When SrCuZnSi2 (space group I-4m2) is calculated with r²SCAN, the C11 is 159 GPa, the C12 is 34.4 GPa, the C13 is 48.2 GPa, the C33 is 163 GPa, the C44 is 74.6 GPa and the C66 is 48.9 GPa.

We ran r²SCAN on Y4AuC2Sb (space group P-6m2) and found that its occupied Sb 5s band center relative to the Fermi level is -9.28 eV, its electron occupation of the 5p subshell per antimony atom is 3.6 and its occupied Sb 5p band center relative to the Fermi level is -2.56 eV.

When Ca3Pt2Zn2P4 (space group P-3m1) is calculated with r²SCAN, the mean atomic volume is 19.6 Å3/atom.

We ran r²SCAN on BaInSi (space group P63/mmc) and found that its interband ε2 at 0.5 eV is 10, its interband ε2 at 0.75 eV is 12, its interband ε2 at 1 eV is 6.4, its interband ε2 at 1.25 eV is 6.7, its interband ε2 at 1.5 eV is 11 and its interband ε2 at 2 eV is 17.

When Ca4Au2N (space group I4/mmm) is calculated with r²SCAN, the worst-axis ρ0λ is 44.1 ×10⁻¹⁶ Ω m².

When Rb2Pb2PaS6 (space group C2/m) is calculated with r²SCAN+rVV10, the unscreened Drude plasma energy is 1.80 eV, the smallest eigenvalue of the unscreened plasma frequency tensor is 0.21 eV, the lowest plasmon frequency is 0.89 eV, the photon-energy span of the clear window above the plasmon is 0.00 eV, the solar absorptance at zero transmittance is 79 % and the visible transmittance T_vis at a film thickness of 10 nm is 82 %.

We ran r²SCAN on LiAc2NpS5 (space group Cmc21) and found that its enthalpy of formation is -2.25 eV atom⁻¹.

When MnFeAl2 (space group Pmmm) is calculated with r²SCAN, the worst-axis ρ0λ is 25.2 ×10⁻¹⁶ Ω m².

We ran r²SCAN+rVV10 on Ba3Pd2Sb3 (space group Cmcm) and found that its L* value is 63, its a* value is 1, its yellowness (b*) is -6 and its CIELAB chroma C* is 6.

We ran r²SCAN+U+rVV10 on C14H30CoN2O16 (space group P-1) and found that its conduction-band density-of-states effective mass is 7.5 m₀, its effective DOS Nc (T = 300 K) is 5.1e+20 per cm³, its gap to the next-higher conduction band in the same spin channel is 0.55 eV, its absolute energy difference between the majority- and minority-spin conduction band edges is 0.03 eV, its density-of-states mass md* for holes is 15 m₀ and its effective DOS Nv (T = 300 K) is 1.4e+21 per cm³.

When SrYAgS3 (space group P21/m) is calculated with r²SCAN, the conduction-band density-of-states effective mass is 0.64 m₀, the effective DOS Nc (T = 300 K) is 1.3e+19 per cm³, the gap to the next-higher conduction band is 0.43 eV, the mh is 1.2 m₀, the density-of-states mass md* for holes is 2.6 m₀ and the effective DOS Nv (T = 300 K) is 1.1e+20 per cm³.

We ran r²SCAN shifted to the HSE06 gap on Na3TbEr2S6 (space group C2/m) and found that its refractive index n for 589 nm light polarised normal to (001) is 2.22, its refractive index at 589 nm for light polarized along a is 2.36 and its index of refraction for b-polarized light (589 nm) is 2.36.

When Mn2FeZnC (space group P4/mmm) is calculated with r²SCAN, the average net Bader charge per Mn atom is 0.74 e, the average net Bader charge per Fe atom is 0.41 e, the average net Bader charge per Zn atom is -0.25 e and the average net Bader charge per C atom is -1.64 e.

When ScPSe4 (space group C2/m) is calculated with r²SCAN+rVV10, the electron occupation of the 3d subshell per scandium atom is 1.6, the electron occupation of the 3p subshell per phosphorus atom is 2.9, the electron occupation of the 4p subshell per selenium atom is 4.5 and the occupied Se 4p band centre relative to the VBM is -2.31 eV.

We ran r²SCAN on HfZrCo4B4 (space group P4/mmm) and found that its density of states at the Fermi level is 0.32 per eV per atom.

When InAlW2O8 (space group P-3m1) is calculated with r²SCAN+U, the bulk modulus B0 is 45 GPa.